First-principles data

tetragonal InGaPSb [P-4m2], Sb-site Si (Si_Sb) (next to 4 Ga), 1 in 8 / SOGGA (remark: doubtful) / total spin magnetic moment of the cell: 0.183 μ_B / largest single-site spin moment (m_max): 0.017 μ_B
triclinic AgZn3GaS5 [P1], Zn-site In (In_Zn) (site 4 of 6), 1 in 12 / GAM (remark: doubtful: the moment doesn't fit the electron count, so bands are partly filled on this k-mesh) / total spin magnetic moment of the cell: 0.887 μ_B / largest single-site spin moment (m_max): 0.283 μ_B
ZrSn3S7Se [P1], neutral S vacancy (site 6 of 7), 24-atom cell / rVV10 (remark: doubtful) / total spin magnetic moment of the cell: 0.117 μ_B / largest single-site spin moment (m_max): 0.022 μ_B
monoclinic Ga2AlB5N8 [Pm], neutral N vacancy defect (Vac_N) (site 5 of 8), 32-atom cell / DFT-PBEsol (remark: doubtful) / total spin magnetic moment of the cell: 0.123 μ_B / largest single-site spin moment (m_max): 0.019 μ_B
monoclinic CsK3Cu2P2 [Pm], neutral Cs vacancy defect (Vac_Cs), 32-atom cell / DFT (LDA) (remark: doubtful) / total spin magnetic moment of the cell: 0.000 μ_B / largest single-site spin moment (m_max): 0.000 μ_B
monoclinic SnGe2SiSe8 [P2], Se-site Sb (Sb_Se) (next to 1 Si and 1 Sn), 1 in 16 / DFT (r2SCAN) / total spin magnetic moment of the cell: 1 μ_B / largest single-site spin moment (m_max): 0.342 μ_B
tetragonal platinum monosulfide (PtS) [P4_2/mmc], Pt-site Ag (Ag_Pt), 1 in 16 / DFT-PBEsol (remark: doubtful) / total spin magnetic moment of the cell: 0.247 μ_B / largest single-site spin moment (m_max): 0.049 μ_B
monoclinic Li5NbO5 [C2/c], neutral Li vacancy defect (Vac_Li) (site 1 of 3), 44-atom cell / LC-ωPBE / total spin magnetic moment of the cell: 1 μ_B
triclinic RbCN5O2 [P1], Rb-site Ba (Ba_Rb), 1 in 4 / DFT (r2SCAN) / total spin magnetic moment of the cell: 1 μ_B / largest single-site spin moment (m_max): 0.187 μ_B
monoclinic Ba2LaNbO6 [P2_1/c], neutral Ba vacancy defect (Vac_Ba), 40-atom cell / hybrid DFT (HSE06) (remark: doubtful) / total spin magnetic moment of the cell: 2 μ_B
In3AlSb4 [Amm2], neutral Sb vacancy (next to 2 Al and 2 In), 32-atom cell / DFT (r2SCAN) / total spin magnetic moment of the cell: 1 μ_B / largest single-site spin moment (m_max): 0.143 μ_B
delafossite AgInO2 [R-3m], Ta substituting for Ag, 1 in 7 / mTASK / total spin magnetic moment of the cell: 2.074 μ_B / largest single-site spin moment (m_max): 1.450 μ_B
monoclinic CuHgF5 [C2/m], Hg-site Al (Al_Hg), 1 in 4 / r2SCAN+D3(BJ)-ATM / total spin magnetic moment of the cell: 1 μ_B / largest single-site spin moment (m_max): 1.148 μ_B
chalcopyrite magnesium silicon phosphide [I-42d], Mg-site Ta (Ta_Mg), 1 in 10 / DFT (r2SCAN) / total spin magnetic moment of the cell: 1.042 μ_B / largest single-site spin moment (m_max): 0.571 μ_B
chalcopyrite-type CuPN2, P-site B (B_P), 1 in 8 / DFT (r2SCAN) / total spin magnetic moment of the cell: 2 μ_B / largest single-site spin moment (m_max): 0.255 μ_B
ZrTiI4, neutral Zr vacancy defect (Vac_Zr) in a sheet, 36-atom cell / r2SCAN+D3(BJ)-ATM / total spin magnetic moment of the cell: 2 μ_B / largest single-site spin moment (m_max): 1.109 μ_B